loss of H from cyclo[C(CH(CH$_2$)$_2$)CHCC(CH$_3$)(O)CHCH]* to the surface, giving cyclo[C(CH(CH$_2$)$_2$)CCHC(CH$_3$)(O)CCH]* + H*, on Ru(10$\bar{1}$5) was studied in rev-vdW-DF2 (remark: not checked against measurements), where its reaction energy (each species adsorbed separately) equals 0.04 eV.

The reaction O-H* + MoOCl4 → O-MoOCl3* + HCl at a full inhibitor layer of bis(dimethylamino)dimethylsilane (bound by SiMe2(NMe2)2 + H* → SiC4H12N* + C2H7N; 2.1 per nm²) on amorphous SiO2 with 4.1 OH per nm² (1.45 nm² cell) was studied in HSE06-D3(BJ)//r2SCAN+rVV10 (remark: not checked against measurements; one patch of a glass that a learned potential made; the slab has a lower form), where its reaction energy (from the separated reactants to the separated products) equals 0.23 eV.

Within optB88-vdW//rev-vdW-DF2, the reaction HCl* → Cl* + H* on Ni/Si-terminated NiSi(111) (remark: not checked against measurements) is found to have a reaction energy (each species adsorbed separately) of -1.92 eV.

The reaction Si-H* + BCl3 → Si-Cl* + BHCl2 on Si(100)-2×1:H, with a single H on every dimer atom (A = 1.18 nm² per cell) was studied in HSE06-D3(BJ)//r2SCAN+rVV10 (remark: not checked against measurements), where its reaction energy (from the separated reactants to the adsorbed products) equals -0.45 eV, its reaction energy (from the separated reactants to the separated products) equals -0.27 eV and its desorption energy of the gaseous product equals 0.18 eV.

Within r2SCAN+rVV10//rev-vdW-DF2, cleavage of hydrogen from surface-bound AlHI$_2$, with AlI$_2$ and H both staying adsorbed, on θ-CuAl$_2$(001) terminated by aluminum (remark: this method puts whole depositions too far uphill) is found to have a reaction energy (each species adsorbed separately) of 0.20 eV.

the reaction CH3* → CH2* + H* on Si-terminated CoSi2(111) was studied in rev-vdW-DF2 (remark: not checked against measurements), where its reaction energy (each species adsorbed separately) equals 0.32 eV.

Within r2SCAN+rVV10//rev-vdW-DF2, the bond scission of adsorbed MoO(OH)F$_2$ that gives MoO$_2$F$_2$* and H* on molybdenum (110) (remark: this method puts whole depositions too far uphill) is found to have a reaction energy (each species adsorbed separately) of -1.05 eV.

the reaction CH3NC(CH3)NCH* → CH3NC(CH3)NC* + H* on Rh(111) was studied in rev-vdW-DF2 (remark: not checked against measurements), where its reaction energy (each species adsorbed separately) equals -0.21 eV.

The reaction [C2H3O2]* + Mo(NtBu)2(NMe2)2 → NMe2* + [C2H3O2]Mo(NtBu)2(NMe2) (Mo(NtBu)2(NMe2)2 = bis(tert-butylimido)bis(dimethylamido)molybdenum) at a full inhibitor layer of acetic acid (bound by AcOH + NH2* → C2H3O2* + NH3; 4.3 per nm²), less one molecule per cell, on amorphous Si3N4 with 4.3 NH2 and 4.3 NH per nm² (1.16 nm² cell) was studied in ωB97M-V//r2SCAN+rVV10 (remark: not checked against measurements; its edge-sharing tetrahedra may be unusually reactive; one patch of a glass that a learned potential made; the slab has a lower form), where its reaction energy (from the separated reactants to the adsorbed products) equals -1.17 eV and its reaction energy (from the separated reactants to the separated products) equals -0.29 eV.

the fragmentation of adsorbed AlH(CH$_3$)$_2$F into AlH(CH$_3$)F and CH$_3$ adspecies on Al-terminated RuAl(100) was studied in rev-vdW-DF2 (remark: this method puts whole depositions too far uphill), where its reaction energy (each species adsorbed separately) equals 0.00 eV.

Within r2SCAN+rVV10, the reaction HfCp(NMe2)3 → C11H22HfN3* + H* (by C-H scission; HfCp(NMe2)3 = (cyclopentadienyl)tris(dimethylamido)hafnium) at a full inhibitor layer of 1,3-dimethylimidazol-2-ylidene (bound by IMe → C5H7N2* + ½ H2; 3.4 per nm²) on Cu(111) (clean surface) (A = 1.48 nm² per cell) (remark: not checked against measurements; a product has no bond to the surface, and might desorb; the inhibitors move aside, over an unknown barrier) is found to have a reaction energy (from the separated reactants to the adsorbed products) of 0.43 eV.

The reaction SiH2CH3* → SiH* + CH4(g) (elimination from an adsorbed fragment; the group's CH3 leaves with one of its own H atoms) at the two atoms of one dimer (Ge-SiH2CH3 and Ge-H) on H/Ge(001)-(2×1), H-covered everywhere but the reaction site (A = 2.56 nm² per surface cell) was studied in rev-vdW-DF2//r2SCAN+rVV10 (remark: not checked against measurements), where its reaction energy (to the separated products) equals 1.54 eV, its reaction energy (to the adsorbed products, before desorption) equals 1.40 eV and its desorption energy of the gaseous product equals 0.14 eV.

Within optB88-vdW//rev-vdW-DF2, the reaction TiBr* → Ti* + Br* on Al-terminated Al3Ti(110) (remark: this method puts whole depositions too far uphill; the program warned about an electronic state) is found to have a reaction energy (each species adsorbed separately) of 0.87 eV.

Within RPBE//r2SCAN+rVV10, the reaction Cl* + H* → HCl(g) (recombinative desorption) at the two atoms of one dimer (Si-Cl and Ge-H) on strained Si$_{0.5}$Ge$_{0.5}$(001)-(2×1):H, lattice-matched in plane to Si (−2.0%), with the reaction site excluded from the H coverage (A = 2.36 nm² per surface cell) (remark: not checked against measurements; one random arrangement of the alloy) is found to have a reaction energy (to the separated products) of 1.92 eV.

COOH* → CO* + OH* on Si-terminated IrSi(011) (lattice parameters b < a < c) was studied in rev-vdW-DF2 (remark: not checked against measurements), where its reaction energy (each species adsorbed separately) equals -0.77 eV.

The reaction Hf(NMe2)4 → C8H23HfN4* + H* (by C-H scission; Hf(NMe2)4 = tetrakis(dimethylamido)hafnium) at a full inhibitor layer of bis(dimethylamino)dimethylsilane (bound by SiMe2(NMe2)2 → SiC4H12N* + C2H6N*; 1.3 per nm²) on W(110) (clean surface) (A = 1.48 nm² per cell) was studied in r2SCAN+rVV10 (remark: not checked against measurements; the inhibitors move aside, over an unknown barrier), where its reaction energy (from the separated reactants to the adsorbed products) equals 0.21 eV.

SiClCH₃* → SiCH₃* + Cl* on C49 TiSi₂(021) (Si-terminated, a < c < b setting) was studied in RPBE//rev-vdW-DF2 (remark: not checked against measurements), where its reaction energy (each species adsorbed separately) equals -0.50 eV.

the reaction Mo(HN(CH3)2)(N(CH3)2)2N* → Mo(N(CH3)2)2N* + HN(CH3)2* on Mo/N-terminated β-Mo2N(001) was studied in optB88-vdW//rev-vdW-DF2 (remark: this method puts whole depositions too far uphill), where its reaction energy (each species adsorbed separately) equals -0.37 eV.

Within r2SCAN+rVV10//rev-vdW-DF2, C6* chain scission to CCCC* and C2* on Ir(211) (chain-C6: a chain of bare carbon atoms) (remark: not checked against measurements) is found to have a reaction energy (each species adsorbed separately) of -0.94 eV.

Within RPBE//rev-vdW-DF2, the conversion of adsorbed CH$_3$CH(CH)NC(CH$_3$)NCH(CH$_2$)CH$_3$ and adsorbed oxygen into adsorbed CH$_3$CH(CH)NC(CH$_3$)NCH(CH)CH$_3$ and adsorbed OH on Co(0001) (remark: not checked against measurements) is found to have a reaction energy (each species adsorbed separately) of 0.10 eV.

MoI$_4$* + SiCl$_3$* -> MoI$_3$* + SiCl$_3$I* on Si-terminated tetragonal MoSi$_2$ (112) was studied in rev-vdW-DF2 (remark: this method puts whole depositions too far uphill), where its reaction energy (each species adsorbed separately) equals -0.33 eV.

The reaction Si-F + H2 → Si-H + HF of one molecule with one Si-F bond in FSG (SiOF) with 7 at.% F (modeled as Si$_{36}$F$_8$O$_{68}$) (at one typical bond of length 1.58 Å, where the Si under attack is bound to F at 1.58 Å and three O at 1.60, 1.61 and 1.61 Å, and the departing F to 1 Si) was studied in PBE0-D3(BJ) on r2SCAN+rVV10 geometries (remark: the same calculation in r2SCAN+rVV10 missed its lab check on reaction energies; the glass is a bond-switching model), where its reaction energy (from the free gas and the empty glass, with the by-product removed to the gas, negative if favourable) equals 1.28 eV.

the surface dissociation step CH$_3$CC* + * → CH$_2$CC* + H* on Al/Co-terminated CoAl(110) was studied in RPBE//rev-vdW-DF2 (remark: not checked against measurements), where its reaction energy (each species adsorbed separately) equals 0.19 eV.

Within rev-vdW-DF2, the reaction Mo((CH3)3CN)2(N(CH3)2)2* → Mo(CH3C(CH2)(CH3)N)((CH3)3CN)(N(CH3)2)2* + H* on Si-terminated Mo3Si(110) (remark: this method puts whole depositions too far uphill) is found to have a reaction energy (each species adsorbed separately) of -0.11 eV.

Al(C₂H₅)Cl₂* dissociation into AlCl₂* and C₂H₅* on the Al/Rh-terminated RhAl(110) surface was studied in r2SCAN+rVV10//rev-vdW-DF2 (remark: this method puts whole depositions too far uphill), where its reaction energy (each species adsorbed separately) equals 0.23 eV.